Computed values

Formula, Space group, System, Functional, Remark, Result
GaZn2Cu, P6_3/mmc, -, SOGGA, -, calculated energy gap 0.00 eV
AlW2C, P6_3/mmc, (10-10) plane strained biaxially by -1.5%, HSE12s, -, V/N 12.8 Å3/atom
Al2SiSe, I-42d, -, GGA-PBEsol, -, V/N 23.3 Å3/atom
Mg2SiGeSe6, R3, -, GGA-PBEsol, -, bulk modulus B 64 GPa
Y3SbTe2, Immm, -, r²SCAN, -, lowest zone-centre optic mode frequency (negative when imaginary) 54.01 cm^-1
CoAu5, Cmmm, -, vdW-DF-cx, not the ground state, calculated energy gap 0.00 eV
TlCuGeS4, I-4, using the CuInGeS4 cell parameters, r²SCAN, doubtful, direction-averaged optical dielectric constant 8.980; polarization-averaged long-wavelength refractive index 2.997
GaCu2AsSe4, I-42m, -, mBEEF, doubtful: the gap is so narrow that the bands may be inverted, reciprocal of the direction-averaged inverse hole effective mass 0.598 m0
GaGeSi6, R3, -, optB88-vdW, doubtful: it includes the strain energy of another functional's geometry, formation energy 0.19 eV/atom
lutetium niobate, F-43m, -, PBEsol+D3(BJ)-ATM, -, Hill-averaged shear modulus GH 10.14 GPa; isotropic Young's modulus in the Voigt–Reuss–Hill (VRH) scheme 29.05 GPa; single-crystal elastic constant C11 81.14 GPa; single-crystal elastic constant C12 66.92 GPa; single-crystal elastic constant C44 12.87 GPa
CsCl-type RhMn, -, -, GGA-PBEsol, -, magnetic moment 2.02 μB/atom
Al2RuTi, F-43m, -, PBEsol+DMFT, -, largest long-lived d-shell local moment in the paramagnetic state 0.037 μ_B; largest instantaneous d-shell magnetic moment 1.614 μ_B